RbEu(SeO4)2 (C2/m) by r²SCAN → 46 component of the elastic stiffness tensor in Voigt notation -2.9 GPa